First-principles data

With TASK, we obtain for N-vacancy defect near the interface between Al2O3 and Al0.25Ga0.75N(0001) (6.1 Å into the Al0.25Ga0.75N from interface 2 (N-face (000-1) Al0.25Ga0.75N against Al2O3), site bonded to 1 Al + 3 Ga) (remark: one site in one model; a metastable level in HSE06; the same calculation in HSE06 missed its lab check) a thermodynamic charge transition level ε(+3/+2) referenced to the Al0.25Ga0.75N valence band maximum of 0.28 eV.
Calculations on O_i near the SiO2/Al0.25Ga0.75N interfaces (polar faces of Al0.25Ga0.75N) (0.3 Å into the amorphous SiO2 from interface 2, the N face, (000-1), of Al0.25Ga0.75N against SiO2, bonded to 1 Ga + 1 O + 1 Si at charge +2, bonded to 1 Ga + 1 Si at charge -2) with TASK (remark: one site in one model; a metastable level in HSE06; not converged with the cell's size; an unsure charge correction; its depth differs with its charge; the same calculation in HSE06 missed its lab check) yield a thermodynamic charge transition level ε(-1/-2) referenced to the Al0.25Ga0.75N valence band maximum of 0.19 eV.
With r²SCAN, we obtain for an Al vacancy near the interface of Si3N4 on the polar faces of Al0.25Ga0.75N (5.8 Å into the Al0.25Ga0.75N from interface 1, the metal face, (0001), of Al0.25Ga0.75N against Si3N4, at a site bonded to 4 N) (remark: one site in one model; the same calculation in HSE06 missed its lab check) a thermodynamic charge transition level ε(0/-1) referenced to the Al0.25Ga0.75N valence band maximum of 1.06 eV, a thermodynamic charge transition level ε(-1/-2) referenced to the Al0.25Ga0.75N valence band maximum of 1.43 eV and a thermodynamic charge transition level ε(-2/-3) referenced to the Al0.25Ga0.75N valence band maximum of 1.83 eV.